Computed values

Q: What does r²SCAN give for AuF$_6$Ru (R-3, #148) (remark: not the ground state)?
A: The magnetic moment is 0.4 μB/atom.

Task: estimate the LDA result for GaMn (P2$_1$3, #198) (under an applied pressure of 15 GPa).
Answer: magnetic moment 0.9 μB/atom

Task: estimate the rSCAN result for LiYNiSi (F-43m) (on the lattice of LiYPdSi).
Answer: magnetic moment 0.0 μB/atom

Q: What does r²SCAN give for NiPt5Co2 (I4/mmm)?
A: The magnetic moment is 0.9 μB/atom.